First-principles data

compound, space group, case, method, remark, result
rhombohedral NaAg2GaCl6, R3, in the NaAg2InCl6 lattice, DFT-r2SCAN, -, mean nearest-neighbor separation 2.501 Å; average Ga-site bond length (6 nearest neighbors) 2.405 Å
CuNiSb2, P-3m1, -, SevenNet-0 (machine-learned potential), -, heat of formation -0.16 eV atom⁻¹
rhombohedral KLi6PO6, R-3m, -, DFT-r2SCAN, -, calculated energy band gap 4.79 eV
tetragonal BaMg6Al2, P4/mmm, -, AM05, -, heat of formation -0.06 eV atom⁻¹
tetragonal Ba3Sc2S6, I4/mmm, -, DFT-HSE06, -, calculated energy band gap 1.98 eV
rhombohedral CaZrN2, R-3m, under 8 GPa pressure, DFT-r2SCAN, -, volume change -4.100 %
monoclinic Cd2MgHg2ZnS6, Cm, -3% biaxial strain parallel to (001), DFT-r2SCAN, -, V/N 23.4 Å3/atom
triclinic KGaGeSeS3, P1, -, r²SCAN+D3(BJ)-ATM, -, average electronic part of the relative permittivity 4.562; isotropically averaged refractive index n(λ → ∞) 2.136
tetragonal ordered Ge0.125Si0.875, I-42m, -, HSE03, -, calculated smallest valence-to-conduction band gap at the same k-point 1.096 eV
Na2MgCl4, Cmmm, -, evGW0@r²SCAN, -, calculated smallest valence-to-conduction band gap at the same k-point 8.717 eV
hexagonal WRh3, P63/mmc, -, SevenNet-0 (machine-learned potential), without LO-TO splitting, top zone-centre optical mode 210 cm⁻¹
orthorhombic Zr2CoIr3In2, C222, -, optB88-vdW+SOC, -, density of states within about 0.2 eV of the Fermi energy 0.342 states/eV per atom